PET-OMat-S (machine-learned potential) run on hafnium silicide (Hf5Si3) in P6_3/mcm, No. 193, Bi-for-Si substitution, 1 in every 12 substituted finished: energy of substitution = 2.2 eV
r2SCAN run on Sn3Si5 in Pm, neutral O interstitial, 32-atom cell finished: maximum host-atom displacement = 0.435 Å
PBEsol run on BaPdAg2In4 in R-3m, Fe substituting for Pd, 1 in 4 finished: energy of substitution = 1.8 eV
PBEsol run on YSc4Pd5 intermetallic in P4/mmm, No. 123, (1 0 1) face, slab thickness = 13.0 Å finished: E_vac − EF = 3.7 eV
HSE06 run on hafnium titanium vanadium nitride (HfTi2VN4) in P4mm, No. 99 finished: DOS within ~0.4 eV of EF = 0.390 states/eV per atom
HSE03 run on BaSrTiRuO6 in F-43m finished: cell volume per atom = 12 Å³ per atom
MACE-MPA-0 (machine-learned potential) run on CoAg2Al2 intermetallic in R3m, No. 160, (11-20) face, slab thickness = 7.0 Å finished: γ_surf = 0.9 J m⁻²
optB88-vdW run on manganese rhodium telluride (MnRhTe), (110)-oriented slab, thickness: approx. 11 Å, indexing: ordered cell finished: DOS within ~0.2 eV of EF = 0.437 states/eV per atom, spin polarisation of the electronic states near the Fermi level = 94.49 %, maximum local spin moment = 3.975 μB
r2SCAN+SOC run on RuAl2 intermetallic in I4/mmm, No. 139, Ta-for-Ru substitution, 1 in every 9 substituted (remark: doubtful: the moment doesn't fit the electron count, so bands are partly filled on this k-mesh) finished: total spin moment per cell = 2.659 μB, maximum local spin moment = 0.970 μB, highest atom-resolved orbital moment mL in absolute value = 0.022 μB
MACE-MPA-0 (machine-learned potential) run on potassium aluminum titanium oxide (KAlTi2O6) in C2/c, No. 15, (0 1 0) face, slab thickness = 11.4 Å finished: γ_surf = 1.0 J m⁻²
r2SCAN run on GaB4As5 in Imm2, No. 44 finished: theoretical Eg (direct) = 0.810 eV
PBEsol run on iron gallium boride (Fe6Ga2B) in P-62m, No. 189 finished: ρ_calc = 8.137 g/cm^3, average nearest-neighbor distance = 2.246 Å, unit-cell parameter a = 6.341 Å, c lattice constant = 2.844 Å, mean separation ⟨d⟩ between gallium and its 9 closest neighbors = 2.468 Å